Compound  Symmetry  Theory  Remark  E_form [eV per atom]
KCaScF6  P-6  r²SCAN  -  -3.9
ZrW2MoSi8  Pmmm  PET-OMat-S (machine-learned potential)  -  -0.4
AsB3O6  C2  revTPSS  doubtful: it includes the strain energy of another functional's geometry  -2.0
TaNbWMo  P4mm  SevenNet-0 (machine-learned potential)  -  -0.2
Ti5Pd3  P4/mmm  vdW-DF2  -  -0.4
Ca3Ag2Cu  Cmmm  LAK  doubtful: it includes the strain energy of another functional's geometry  -0.1
BeAl2SiP4  I-42m  GGA-PBEsol  -  -0.5
InGaAsSb  P-4m2  LAK  doubtful: it includes the strain energy of another functional's geometry  -0.3
MgScV2N  P4/mmm  r²SCAN  -  -0.5
Cs3F2I  P-3m1  r2SCAN+SOC  -  -2.5
TiCo4Al3  I4/mmm  PET-OMat-S (machine-learned potential)  -  -0.6
Ti4Ru4C3N  I4mm  vdW-DF-cx  doubtful: it includes the strain energy of another functional's geometry  -0.8
Pb2SiC3  P3m1  MS-PBEl  -  1.2
GeBiSe3  P-31m  PET-OMat-S+D3(BJ) (machine-learned potential)  -  -0.3
MgIn5O8  F-43m  HSE  -  -1.7
As3P  P-1  r2SCAN+D3(BJ)  -  0.0